Calculated properties

We ran r2SCAN on K2CaHfSe4 [P2/m] and found that its theoretical min. direct gap is 1.269 eV.
We ran HSE06 on Y3Fe2Au [P4/mmm] (lattice parameters set to Y3Ru2Au values) and found that its net magnetization is 0.88 Bohr magnetons per atom.